compound, system, functional, remark, "E(+3/+2) − E_V, with E_V of amorphous Si₃N₄ [eV]"
interstitial Si near the interface of SiO2 on Si3N4, "6.6 Å into the amorphous Si3N4 from interface 2, bonded to 4 N at charge +4, bonded to 1 H + 2 N + 1 Si at charge -2", r2SCAN meta-GGA, one site in one model; one charge is only metastable; the glass itself may hold the carrier; its rebonding leaves an atom further out short of a bond; the defect moves or rebonds away from this site; not converged with the cell's size; the same calculation in HSE06 missed its lab check, -0.07